Computed values

Crystal; Case; Theory; Remark; Result
hydroxylated alpha-phase Al2O3 (0001) with 15.3 × 10¹⁴ bridging OH groups per cm²; "Hf atom (in C6H17HfN2O; bonded to O and 2 N, and to 3 O of the surface) of the adsorbed product of the step O-Hf(NEtMe)3* + H2O → O-Hf(NEtMe)2(OH)* + HNEtMe (earlier: Hf(NEtMe)4 binds at O-H and loses NEtMe as HNEtMe), θ = 0.73 nm⁻²"; HSE06 ΔSCF on r²SCAN+rVV10 geometries; "not checked against measurements; the product may have lower forms; less sure for a transition metal in a compound"; core-level Hf 4f7/2 binding-energy shift (relative to Hf bonded to 4 N in gaseous Hf(NEtMe)4) -0.64 eV
pristine Si(001)(2×1); band of the Si-H stretch of SiH bonded to two Si and Sn (one mode per cell) at the reacting site after the step SiH4(g) → SiH3* + H* (at the two atoms of one dimer (bare Si and bare Sn)), 2.4 nm² surface cell; PBEsol; "not checked against measurements; the product may have lower forms; rough, from few k-points"; infrared intensity (per cell, summed over both in-plane directions) 23 km/mol